Simulation summary

Q: What does PBEsol+DMFT give for the Hf₂TiGa₂(100) surface in P4/mbm (10.4 Å thin film)?
A: The calculated electronic band gap is 0.0 eV.

Task: estimate the r²SCAN result for the Cl_Te defect in Ti₃Te in P1 (substitution level 1/8).
Answer: lattice parameter a 5.275 Å, unit-cell parameter b 7.845 Å, lattice parameter c 7.849 Å, mean dopant–neighbour distance over the 9 closest atoms 2.635 Å and relative change in mean atomic volume -2.014 %

Task: estimate the SCAN result for MgSiPAs in Cc.
Answer: calculated electronic band gap 1.5 eV

Q: What does r2SCAN+rVV10 give for the (001) surface of Y4PdNi in C2/c (5.1 Å film)?
A: The E_surf is 1.1 J/m^2.